Formula	Space group	Case	Method	Remark	Result
Au<sub>4</sub>Bi<sub>3</sub>Sb	I4/mmm, tetragonal	-	DFT (LDA)	-	DOS near E<sub>F</sub> (about ±0.2 eV) 0.502 states/eV per atom
V<sub>3</sub>Fe<sub>2</sub>Pt	P3m1, trigonal	same cell size and shape as Mn<sub>3</sub>Fe<sub>2</sub>Pt	DFT-HSE06	-	DOS near E<sub>F</sub> (about ±0.2 eV) 0.723 states/eV per atom
Co<sub>5</sub>Ag<sub>3</sub>	P3m1, trigonal	ferromagnetic configuration	HLE17	-	DOS near E<sub>F</sub> (about ±0.2 eV) 0.687 states/eV per atom; spin polarization near the Fermi level -68.88 %; largest atomic spin magnetic moment 1.801 μB
UCo<sub>4</sub>Sn	F-43m, cubic	uniaxially strained by +1.5% along [111]	WC	-	DOS near E<sub>F</sub> (about ±0.2 eV) 1.267 states/eV per atom
BaSrMnZn2As2O2	I4mm	+1% biaxial strain in the (001) plane	BEEF-vdW	doubtful: the average over energy may be far from the value at the Fermi level itself, and can even change the other way	DOS near E<sub>F</sub> (about ±0.2 eV) 0.127 states/eV per atom; spin polarization near the Fermi level -26.91 %
ZnHg<sub>2</sub>SSe<sub>2</sub>	P3m1, trigonal	-	DFT-HSE06	-	DOS near E<sub>F</sub> (about ±0.2 eV) 0.299 states/eV per atom
W<sub>2</sub>PtCo<sub>2</sub>Si<sub>4</sub>	P3m1, trigonal	-	optB86b-vdW	-	DOS near E<sub>F</sub> (about ±0.2 eV) 0.523 states/eV per atom
Mo<sub>2</sub>RhS<sub>2</sub>Se<sub>4</sub>	P3m1, trigonal	-	DFT (LDA)	-	DOS near E<sub>F</sub> (about ±0.2 eV) 0.313 states/eV per atom
SnMo<sub>2</sub>S<sub>3</sub>Se<sub>3</sub>	P3m1, trigonal	-	HSE12	-	DOS near E<sub>F</sub> (about ±0.2 eV) 0.061 states/eV per atom
LaNi<sub>2</sub>Ge	Cmcm, orthorhombic	(001)-plane biaxial strain: +1.6%	DFT-HSE06	-	DOS near E<sub>F</sub> (about ±0.2 eV) 0.511 states/eV per atom
Ti<sub>3</sub>Co<sub>5</sub>Al<sub>2</sub>	P4/mmm, tetragonal	(001)-plane biaxial strain: +1.2%	rMS-RPBEl	-	DOS near E<sub>F</sub> (about ±0.2 eV) 0.372 states/eV per atom; spin polarization near the Fermi level 81.73 %; largest atomic spin magnetic moment 1.230 μB
TaRh2	Cmmm	-	DFT-PBEsol	-	DOS near E<sub>F</sub> (about ±0.2 eV) 0.508 states/eV per atom